Compound & Space group & Case & experiment & Theory & Remark & Result \\
\hline
rhombohedral Sc$_2$Zr$_3$Zn$_2$ (11-20) surface & R3m & 11.9 Å thick film & - & BEEF-vdW & - & density of states within about 0.2 eV of the Fermi energy 1.067 states/eV per atom \\
tetragonal Y$_3$Ni$_2$Zn (101) surface & P4/mmm & 9.7 Å thick film & - & PBEsol & - & density of states within about 0.2 eV of the Fermi energy 0.737 states/eV per atom \\
HfPt$_2$ & - & (101) film, t$_{film}$ ≈ 13 Å, surface ∥ parent {301}_tet, Ni replacing the outermost Pt & - & HISS+SOC & - & density of states within about 0.2 eV of the Fermi energy 0.333 states/eV per atom \\
monoclinic Sc$_2$Co$_2$Si (100) surface & C2/c & 12.7 Å thick film & - & PBEsol & - & density of states within about 0.2 eV of the Fermi energy 0.919 states/eV per atom \\
Ti$_3$TaMn$_2$ & - & (101) film, ca. 11 Å thick, in the ordered crystal's own setting, outermost Mn sites occupied by Re & - & PBEsol & - & density of states within about 0.2 eV of the Fermi energy 0.932 states/eV per atom \\
rhombohedral RhPdO$_2$ (10-10) surface & R-3m & 3.5 Å thick film & - & PBEsol & - & density of states within about 0.2 eV of the Fermi energy 0.970 states/eV per atom \\
MgTaPt$_2$ & - & (110) film, thickness ≈ 12 Å, In substituted for the outermost Mg & - & r²SCAN & doubtful & density of states within about 0.2 eV of the Fermi energy 0.457 states/eV per atom \\
orthorhombic BaTeSe (100) surface & Imm2 & 8.7 Å thick film & - & HISS & - & density of states within about 0.2 eV of the Fermi energy 0.192 states/eV per atom \\
tetragonal Ca$_5$Ag & P4/mmm & - & - & LDA & - & density of states within about 0.2 eV of the Fermi energy 1.074 states/eV per atom \\
rhombohedral Cu$_7$Al (11-20) surface & R-3m & 6.4 Å thick film & - & SOGGA & - & density of states within about 0.2 eV of the Fermi energy 0.306 states/eV per atom \\
orthorhombic RuIrCo$_4$ (010) surface & Amm2 & 6.5 Å thick film & - & LDA & - & density of states within about 0.2 eV of the Fermi energy 1.481 states/eV per atom; degree of spin polarisation around E$_F$ -31.29 %; highest spin moment of any atom 1.791 μB \\
hexagonal ScInAl (11-20) surface & P-6m2 & 13.9 Å thick film & - & PBEsol & - & density of states within about 0.2 eV of the Fermi energy 0.515 states/eV per atom \\
Ti2InAl & P4/mmm & - & - & WC & - & density of states within about 0.2 eV of the Fermi energy 0.852 states/eV per atom; ⟨v$_F$⟩ 3.055 10⁵ m/s \\
monoclinic ZrTiN (001) surface & C2/m & 4.9 Å thick film & - & r2SCAN+SOC & doubtful: the average over energy may be far from the value at the Fermi level itself, and can even change the other way & density of states within about 0.2 eV of the Fermi energy 0.999 states/eV per atom \\
Fe4PdNi5 & Pmmm & (110) surface, 8.2 Å film & - & HSE06 & - & density of states within about 0.2 eV of the Fermi energy 0.273 states/eV per atom; degree of spin polarisation around E$_F$ -20.42 %; highest spin moment of any atom 3.376 μB \\
Zr5Te4 & I4/m & (001) surface, 5.7 Å film & - & LDA & - & density of states within about 0.2 eV of the Fermi energy 0.939 states/eV per atom \\
tetragonal Sr$_5$Au$_4$Ge (110) surface & P4/mmm & 10.6 Å thick film & - & r²SCAN & - & density of states within about 0.2 eV of the Fermi energy 0.584 states/eV per atom \\
orthorhombic ordered Ba$_{0.75}$Sr$_{0.25}$ (001) surface & Cmcm & 13.7 Å thick film & - & PBEsol & - & density of states within about 0.2 eV of the Fermi energy 1.329 states/eV per atom \\
hexagonal AgIn$_3$ & P-6m2 & - & - & r2SCAN+D3(BJ) & - & density of states within about 0.2 eV of the Fermi energy 0.416 states/eV per atom; ⟨v$_F$⟩ 10.89 10⁵ m/s \\
tetragonal NiNbGe$_2$ & P4/nmm & - & - & r²SCAN & - & density of states within about 0.2 eV of the Fermi energy 0.416 states/eV per atom; degree of spin polarisation around E$_F$ -30.84 %; highest spin moment of any atom 0.437 μB \\
L12 FePd3 & Pm-3m & - & ordered moment = 3 μB (for Fe, atomically ordered, neutron diffraction) & PBEsol & - & density of states within about 0.2 eV of the Fermi energy 0.888 states/eV per atom; degree of spin polarisation around E$_F$ -51.55 %; highest spin moment of any atom 3.324 μB \\
orthorhombic CrRu$_3$ (001) surface & Pmmn & 13.8 Å thick film & - & mBEEF & - & density of states within about 0.2 eV of the Fermi energy 0.907 states/eV per atom \\
trigonal WTiC$_2$ (10-10) surface & P31m & 14.8 Å thick film & - & r2SCAN+SOC & - & density of states within about 0.2 eV of the Fermi energy 0.388 states/eV per atom \\
tetragonal BaAg$_2$Al$_2$ (100) surface & P4/nmm & 9.2 Å thick film & - & SOGGA & - & density of states within about 0.2 eV of the Fermi energy 0.669 states/eV per atom \\
Sc3Ru2Pt & - & (101) film, about 12 Å thick ({310} on the underlying cubic axes), with Rh for the outermost Ru & - & PBEsol & doubtful & density of states within about 0.2 eV of the Fermi energy 0.514 states/eV per atom \\
tetragonal Pd$_3$ZnIn$_2$ (101) surface & P4/mmm & 9.0 Å thick film & - & r²SCAN & - & density of states within about 0.2 eV of the Fermi energy 0.392 states/eV per atom \\
In4PAs3 & R-3m & (10-10) surface, 5.7 Å film & - & PBEsol & - & density of states within about 0.2 eV of the Fermi energy 0.303 states/eV per atom \\
monoclinic Ta$_5$Ru & C2/m & - & - & SCAN+rVV10 & - & density of states within about 0.2 eV of the Fermi energy 0.673 states/eV per atom \\
cubic Hf$_4$AuS$_8$ (001) surface & F-43m & 5.2 Å thick film & - & r²SCAN & - & density of states within about 0.2 eV of the Fermi energy 0.488 states/eV per atom \\
rhombohedral TiCo$_2$Al$_2$ (11-20) surface & R3m & 4.1 Å thick film & - & PBEsol & doubtful: the cells may differ in a second way, such as a distortion that only some of them made, so their differences needn't come from the stated change & density of states within about 0.2 eV of the Fermi energy 1.113 states/eV per atom; degree of spin polarisation around E$_F$ -17.50 %; highest spin moment of any atom 1.403 μB \\
Ti3Rh2Pt2 & C2/m & (001) surface, 6.3 Å film & - & r2SCAN+SOC & - & density of states within about 0.2 eV of the Fermi energy 0.667 states/eV per atom \\
tetragonal ZrTaIr$_2$ (110) surface & P4/mmm & 4.2 Å thick film & - & PBEsol & - & density of states within about 0.2 eV of the Fermi energy 1.049 states/eV per atom \\